Simulation summary

Fe2Co3Sb4 (space group Cm, no. 8) | r²SCAN | net magnetization 0.84 Bohr magnetons per atom
NiNbO4 (space group C2/m), (100) surface, 11.4 Å film | PBEsol | net magnetization 0.11 Bohr magnetons per atom
ScCr2Te4 (space group C2/m, no. 12), (001) face, 12.2 Å film | r²SCAN | net magnetization 1.00 Bohr magnetons per atom
NaRuPb2O6 (space group P21/c, no. 14), (001) face, 8.1 Å film | HSE06 (remark: doubtful: the cells may differ in a second way, such as a distortion that only some of them made, so their differences needn't come from the stated change) | net magnetization 0.12 Bohr magnetons per atom
AlB2-type USi2, (11-20) face, 4.0 Å film | LDA | net magnetization 0.64 Bohr magnetons per atom
LaCoSb2 (space group P4/nmm), (101) surface, 11.9 Å film | r²SCAN | net magnetization 0.35 Bohr magnetons per atom
NiBi2O6 (space group P42/mnm), (001) surface, 4.9 Å film | SOGGA | net magnetization 0.22 Bohr magnetons per atom
Cs2LiFeCl6 (space group Fm-3m, no. 225), (110) face, 10.6 Å film | r²SCAN (remark: not the ground state) | net magnetization 0.50 Bohr magnetons per atom
Mn4Pt2CuAg (space group C222, no. 21) | vdW-DF (remark: not the ground state) | net magnetization 2.01 Bohr magnetons per atom
ZrMoO4 (space group I41/amd, no. 141), (110) face, 3.5 Å film | PBEsol+SOC | net magnetization 0.25 Bohr magnetons per atom
Ti2CO, slab model of the (110) surface, about 8 Å thick, with V for the outermost Ti | HISS | net magnetization 0.38 Bohr magnetons per atom
NaMnSi2O6 (space group C2/c) | HISS | net magnetization 0.40 Bohr magnetons per atom
B2 TmAu, (110) face, 7.5 Å film | r²SCAN (remark: doubtful: the cells may be in different spin or electronic states, so their differences needn't come from the stated change) | net magnetization 0.76 Bohr magnetons per atom
Co2Ni2GeSi3 (space group Fmm2, no. 42), (110) face, 4.4 Å film | r²SCAN | net magnetization 0.24 Bohr magnetons per atom
K2CuVSe4 (space group Fddd), (100) surface, 6.9 Å film | HISS (remark: doubtful: the run may have ended in a false, metastable or unconverged electronic or spin state) | net magnetization 0.10 Bohr magnetons per atom
Mg2Sc2Co (space group I4/mmm, no. 139), (001) face, 10.0 Å film | PBEsol | net magnetization 0.09 Bohr magnetons per atom
half-Heusler TmNiSb, (110) face, 6.6 Å film | PBEsol | net magnetization 0.57 Bohr magnetons per atom
Mn3Ir (space group Pm-3m), (111) surface, 8.2 Å film | HISS (remark: doubtful: the run may have ended in a false, metastable or unconverged electronic or spin state) | net magnetization 1.46 Bohr magnetons per atom
Mn2Rh3Sb (space group P-3m1), (10-10) surface, 15.0 Å film | PBEsol | net magnetization 1.49 Bohr magnetons per atom
CoNiAl3 (space group Imm2, no. 44), (010) face, 5.5 Å film | PBEsol | net magnetization 0.15 Bohr magnetons per atom
PtNiF2 (space group R-3m, no. 166), (11-20) face, 7.0 Å film | r2SCAN+rVV10 | net magnetization 0.70 Bohr magnetons per atom
Mn2VS4 (space group C2/m), (110) surface, 9.2 Å film | HSE06 | net magnetization 1.57 Bohr magnetons per atom
CrGa2S4 (space group P-3m1, no. 164) | r2SCAN+rVV10 | net magnetization 0.55 Bohr magnetons per atom
V2AgO6 (space group P-1, no. 2), (100) face, 3.5 Å film | HISS (remark: doubtful) | net magnetization 0.11 Bohr magnetons per atom
Cu2CoBr4 (space group I-42m, no. 121), (101) face, 4.9 Å film | r2SCAN+rVV10 | net magnetization 0.43 Bohr magnetons per atom
Rb2VCl4Br2 (space group I4/mmm, no. 139), (100) face, 10.6 Å film | HISS | net magnetization 0.11 Bohr magnetons per atom
YFe4As2 (space group P42/mnm, no. 136), (100) face, 3.6 Å film | PBEsol+SOC | net magnetization 1.12 Bohr magnetons per atom
CuCoAl (space group P-62m, no. 189) | revTPSS | net magnetization 0.26 Bohr magnetons per atom
MnNiSn (space group F-43m, no. 216), (110) face, 10.2 Å film | r2SCAN+rVV10 | net magnetization 1.35 Bohr magnetons per atom
Mg2Cr2O7 (space group C2/m) | PBEsol | net magnetization 0.18 Bohr magnetons per atom
NpBr3 (space group P63/m, no. 176), (0001) face, 8.7 Å film | PBEsol | net magnetization 1.00 Bohr magnetons per atom
Ag2MoBr6 (space group R-3) | HSE06 | net magnetization 0.22 Bohr magnetons per atom